Task: estimate the HISS+SOC result for VHfTaC3(100) in I4mm (7.8 Å thick layer).
Answer: computed band gap 0.00 eV

Task: estimate the hybrid DFT (HSE06) result for Y3Cu(110) in P4/mmm (7.3 Å thick layer).
Answer: computed band gap 0.00 eV